Simulation summary

- the gas-phase reaction BiF2 → BiF + F: a collision-limit estimate on ωB97M(2)//PBE0-D3(BJ) (remark: not checked against measurements; spin-orbit coupling is treated only roughly) log10 of the upper limit to the high-pressure-limit rate constant (s⁻¹) at 200 °C -24.6, log10 of the upper limit to the high-pressure-limit rate constant (s⁻¹) at 300 °C -17.6, log10 of the upper limit to the high-pressure-limit rate constant (s⁻¹) at 400 °C -12.7
- gas-phase reaction Si(OMe)3(acac) → Si(OMe)3 + acac, acac: acetylacetonato: a collision-limit estimate on PBE0-D3(BJ) (remark: not checked against measurements) log10 of the upper limit to the high-pressure-limit rate constant (s⁻¹) at 200 °C -23.6, log10 of the upper limit to the high-pressure-limit rate constant (s⁻¹) at 300 °C -15.7, log10 of the upper limit to the high-pressure-limit rate constant (s⁻¹) at 400 °C -10.2
- gas-phase reaction NbCl2 → NbCl + Cl: a collision-limit estimate on r²SCAN-D4//PBE0-D3(BJ) (remark: not checked against measurements) log10 of the upper limit to the high-pressure-limit rate constant (s⁻¹) at 200 °C -37.7, log10 of the upper limit to the high-pressure-limit rate constant (s⁻¹) at 300 °C -28.3, log10 of the upper limit to the high-pressure-limit rate constant (s⁻¹) at 400 °C -21.6
- the gas-phase reaction Rh(allyl)(chd) → Rh(chd) + allyl, chd: 1,3-cyclohexadiene: a collision-limit estimate on CCSD(T)//PBE0-D3(BJ) (remark: not checked against measurements; a structure keeps a stray imaginary mode; the program warned about an electronic state) log10 of the upper limit to the high-pressure-limit rate constant (s⁻¹) at 200 °C -19.9, log10 of the upper limit to the high-pressure-limit rate constant (s⁻¹) at 300 °C -12.9, log10 of the upper limit to the high-pressure-limit rate constant (s⁻¹) at 400 °C -8.0
- the gas-phase reaction Mg(acac)2(PMe3) → Mg(acac)2 + PMe3, acac: acetylacetonato: a collision-limit estimate on ωB97M-V//PBE0-D3(BJ) (remark: not checked against measurements; at the collision or kT/h limit) log10 of the upper limit to the high-pressure-limit rate constant (s⁻¹) at 200 °C 13.0
- the gas-phase reaction Co(MeCp)(C4H6) → Co(MeCp) + butadiene, C4H6: butadiene: a collision-limit estimate on CCSD(T)//PBE0-D3(BJ) (remark: not checked against measurements; a large T1 diagnostic; the program warned about an electronic state) log10 of the upper limit to the high-pressure-limit rate constant (s⁻¹) at 200 °C -15.9, log10 of the upper limit to the high-pressure-limit rate constant (s⁻¹) at 300 °C -9.5, log10 of the upper limit to the high-pressure-limit rate constant (s⁻¹) at 400 °C -5.0
- gas-phase reaction SnCl(NH2)3 → Sn(NH2)3 + Cl: a collision-limit estimate on PBE0-D3(BJ) (remark: not checked against measurements) log10 of the upper limit to the high-pressure-limit rate constant (s⁻¹) at 200 °C -24.8, log10 of the upper limit to the high-pressure-limit rate constant (s⁻¹) at 300 °C -17.5, log10 of the upper limit to the high-pressure-limit rate constant (s⁻¹) at 400 °C -12.4
- gas-phase reaction TeCl(NEtMe) → TeCl + NEtMe: a collision-limit estimate on PBE0-D3(BJ) (remark: not checked against measurements; spin-orbit coupling is treated only roughly) log10 of the upper limit to the high-pressure-limit rate constant (s⁻¹) at 200 °C -1.9, log10 of the upper limit to the high-pressure-limit rate constant (s⁻¹) at 300 °C 1.7, log10 of the upper limit to the high-pressure-limit rate constant (s⁻¹) at 400 °C 4.2
- gas-phase reaction AgCl(N2) → AgCl + N2: a collision-limit estimate on ωB97M-V//PBE0-D3(BJ) (remark: not checked against measurements; at the collision or kT/h limit) log10 of the upper limit to the high-pressure-limit rate constant (s⁻¹) at 400 °C 13.1
- gas-phase reaction HfCp2H2 → HfCp2H + H: a collision-limit estimate on ωB97M(2)//PBE0-D3(BJ) (remark: not checked against measurements) log10 of the upper limit to the high-pressure-limit rate constant (s⁻¹) at 200 °C -17.7, log10 of the upper limit to the high-pressure-limit rate constant (s⁻¹) at 300 °C -11.7, log10 of the upper limit to the high-pressure-limit rate constant (s⁻¹) at 400 °C -7.5
- the gas-phase reaction ZnCl(OtBu) → ZnCl + OtBu: a collision-limit estimate on r²SCAN-D4//PBE0-D3(BJ) (remark: not checked against measurements) log10 of the upper limit to the high-pressure-limit rate constant (s⁻¹) at 200 °C -18.7, log10 of the upper limit to the high-pressure-limit rate constant (s⁻¹) at 300 °C -12.2, log10 of the upper limit to the high-pressure-limit rate constant (s⁻¹) at 400 °C -7.6
- gas-phase reaction GeCl3(OH) → GeCl2(OH) + Cl: a collision-limit estimate on ωB97M(2)//PBE0-D3(BJ) (remark: not checked against measurements) log10 of the upper limit to the high-pressure-limit rate constant (s⁻¹) at 200 °C -24.9, log10 of the upper limit to the high-pressure-limit rate constant (s⁻¹) at 300 °C -17.5, log10 of the upper limit to the high-pressure-limit rate constant (s⁻¹) at 400 °C -12.4
- gas-phase reaction ZnCl(OEt) → ZnCl + OEt: a collision-limit estimate on CCSD(T)//PBE0-D3(BJ) (remark: not checked against measurements) log10 of the upper limit to the high-pressure-limit rate constant (s⁻¹) at 200 °C -21.9, log10 of the upper limit to the high-pressure-limit rate constant (s⁻¹) at 300 °C -14.8, log10 of the upper limit to the high-pressure-limit rate constant (s⁻¹) at 400 °C -9.9
- gas-phase reaction WFCl5 → WCl5 + F: a collision-limit estimate on ωB97M-V//PBE0-D3(BJ) (remark: not checked against measurements; spin-orbit coupling is treated only roughly) log10 of the upper limit to the high-pressure-limit rate constant (s⁻¹) at 200 °C -20.6, log10 of the upper limit to the high-pressure-limit rate constant (s⁻¹) at 300 °C -14.0, log10 of the upper limit to the high-pressure-limit rate constant (s⁻¹) at 400 °C -9.4
- gas-phase reaction Mo(nPr)Cl5 → MoCl5 + nPr: a collision-limit estimate on ωB97M-V//PBE0-D3(BJ) (remark: not checked against measurements; unsure, as CCSD(T) disagrees; at the collision or kT/h limit) log10 of the upper limit to the high-pressure-limit rate constant (s⁻¹) at 200 °C 13.0, log10 of the upper limit to the high-pressure-limit rate constant (s⁻¹) at 300 °C 13.1
- gas-phase reaction Zr(GeH3)(NMe2)3 → Zr(NMe2)3 + GeH3: a collision-limit estimate on ωB97M-V//PBE0-D3(BJ) (remark: not checked against measurements) log10 of the upper limit to the high-pressure-limit rate constant (s⁻¹) at 200 °C -12.6, log10 of the upper limit to the high-pressure-limit rate constant (s⁻¹) at 300 °C -7.2, log10 of the upper limit to the high-pressure-limit rate constant (s⁻¹) at 400 °C -3.4
- gas-phase reaction GeEt3 → GeEt2 + Et: a collision-limit estimate on CCSD(T)//PBE0-D3(BJ) (remark: not checked against measurements) log10 of the upper limit to the high-pressure-limit rate constant (s⁻¹) at 200 °C -1.2, log10 of the upper limit to the high-pressure-limit rate constant (s⁻¹) at 300 °C 2.5, log10 of the upper limit to the high-pressure-limit rate constant (s⁻¹) at 400 °C 5.0
- the gas-phase reaction Ca(OtBu)2 → Ca(OtBu) + OtBu: a collision-limit estimate on CCSD(T)//PBE0-D3(BJ) (remark: not checked against measurements) log10 of the upper limit to the high-pressure-limit rate constant (s⁻¹) at 200 °C -27.8, log10 of the upper limit to the high-pressure-limit rate constant (s⁻¹) at 300 °C -19.7, log10 of the upper limit to the high-pressure-limit rate constant (s⁻¹) at 400 °C -14.1
- the gas-phase reaction MoCl2(NH2)3 → MoCl(NH2)3 + Cl: a collision-limit estimate on ωB97M(2)//PBE0-D3(BJ) (remark: not checked against measurements; a ground state's spin is unsure) log10 of the upper limit to the high-pressure-limit rate constant (s⁻¹) at 200 °C -18.7, log10 of the upper limit to the high-pressure-limit rate constant (s⁻¹) at 300 °C -12.3, log10 of the upper limit to the high-pressure-limit rate constant (s⁻¹) at 400 °C -7.8
- gas-phase reaction BCl2(OH) → BCl2 + OH: a collision-limit estimate on r²SCAN-D4//PBE0-D3(BJ) (remark: not checked against measurements) log10 of the upper limit to the high-pressure-limit rate constant (s⁻¹) at 200 °C -46.8, log10 of the upper limit to the high-pressure-limit rate constant (s⁻¹) at 300 °C -35.4, log10 of the upper limit to the high-pressure-limit rate constant (s⁻¹) at 400 °C -27.5
- gas-phase reaction WBr4 → WBr3 + Br: a collision-limit estimate on ωB97M-V//PBE0-D3(BJ) (remark: not checked against measurements) log10 of the upper limit to the high-pressure-limit rate constant (s⁻¹) at 200 °C -15.5, log10 of the upper limit to the high-pressure-limit rate constant (s⁻¹) at 300 °C -9.7, log10 of the upper limit to the high-pressure-limit rate constant (s⁻¹) at 400 °C -5.7
- the gas-phase reaction Fe(C2Me2)(CO)4 → Fe(C2Me2)(CO)3 + CO, C2Me2: 2-butyne: a collision-limit estimate on ωB97M-V//PBE0-D3(BJ) (remark: not checked against measurements; at the collision or kT/h limit) log10 of the upper limit to the high-pressure-limit rate constant (s⁻¹) at 400 °C 13.1
- the gas-phase reaction GaMe2(tBu) → GaMe2 + tBu: a collision-limit estimate on PBE0-D3(BJ) (remark: not checked against measurements) log10 of the upper limit to the high-pressure-limit rate constant (s⁻¹) at 200 °C -8.4, log10 of the upper limit to the high-pressure-limit rate constant (s⁻¹) at 300 °C -3.6, log10 of the upper limit to the high-pressure-limit rate constant (s⁻¹) at 400 °C -0.3
- gas-phase reaction InCl3(py) → InCl3 + pyridine, py: pyridine: a collision-limit estimate on ωB97M-V//PBE0-D3(BJ) (remark: not checked against measurements) log10 of the upper limit to the high-pressure-limit rate constant (s⁻¹) at 200 °C 2.9, log10 of the upper limit to the high-pressure-limit rate constant (s⁻¹) at 300 °C 5.5, log10 of the upper limit to the high-pressure-limit rate constant (s⁻¹) at 400 °C 7.4